Crystal	System	Theory	Remark	Result
polar orthorhombic (Pca21) Hf0.5Zr0.5O2 with Y on 3.12% of the cation sites and Ta on 3.12% of the cation sites	zero pressure, one Hf15Zr15YTaO64 SQS	r2SCAN+rVV10	-	effective coordination number of Y 6.8; mean bond length of Y 2.258 Å; effective coordination number of Hf 6.8; mean bond length of Hf 2.133 Å; effective coordination number of Zr 6.7; mean bond length of Zr 2.144 Å
Pca2_1 ZrO2:Y with 6.25% Y on the cation sublattice and 1.56% compensating plus 1.56% uncompensated V_O on the O sublattice	zero pressure, one Zr30Y2O62 SQS	r2SCAN+rVV10	-	effective coordination number of Y 6.4; mean bond length of Y 2.259 Å; effective coordination number of Zr 6.5; mean bond length of Zr 2.143 Å; effective coordination number of O 3.4; mean bond length of O 2.147 Å
Y-doped rutile TiO2 with 2 Y replacing Ti and 1 O vacancy per 8 formula units	most stable configuration found, (101)-oriented film pseudomorphic on IrO2, P1 symmetry	r2SCAN+rVV10	not checked against measurements; the rutile cell is partly reconstructed	effective coordination number of Y 6.7; largest displacement of Y from its ideal site 0.52 Å; largest displacement of O from its ideal site 0.79 Å
Y+Nb co-substituted HfO2 with the tetragonal P42/nmc structure (cation-site fractions: 6.25% Y, 6.25% Nb)	epitaxially strained to the (001) plane of the polar phase at -2% biaxial strain, in its own lowest-energy orientation, single Hf28Y2Nb2O64 SQS	r2SCAN+rVV10	the tetragonal cell is distorted, and is tetragonal only on average	effective coordination number of Y 7.6; mean bond length of Y 2.294 Å; effective coordination number of Hf 6.5; mean bond length of Hf 2.117 Å; effective coordination number of Nb 4.4; mean bond length of Nb 1.912 Å
monoclinic (P21/c) HfO2 with Y on 12.5% of the cation sites and compensating vacancies on 3.12% of the O sites, with the dopants filling adjacent cation planes in turn, normal to the polar phase's a axis	unstrained Hf28Y4O62 supercell	r2SCAN+rVV10	-	effective coordination number of Y 6.3; mean bond length of Y 2.250 Å; effective coordination number of Hf 6.5; mean bond length of Hf 2.121 Å; effective coordination number of O 3.4; mean bond length of O 2.133 Å
Y-substituted polar orthorhombic Hf0.5Zr0.5O2 with Y on 6.25% of cation sites and 1.56% of the O sites vacant to compensate it	epitaxially strained to the (001) plane of the polar phase at +2% biaxial strain, in its own lowest-energy orientation, single Hf15Zr15Y2O63 SQS	r2SCAN+rVV10	-	effective coordination number of Y 6.3; mean bond length of Y 2.270 Å; effective coordination number of Hf 6.6; mean bond length of Hf 2.139 Å; effective coordination number of Zr 6.5; mean bond length of Zr 2.148 Å
P21/c monoclinic phase of ZrO2 with Y dopants at 6.25% of cation sites and charge-neutralizing O vacancies at 1.56% of sites	zero pressure, one Zr30Y2O63 SQS	r2SCAN+rVV10	-	effective coordination number of Y 6.8; mean bond length of Y 2.270 Å; effective coordination number of Zr 6.6; mean bond length of Zr 2.138 Å; effective coordination number of O 3.4; mean bond length of O 2.145 Å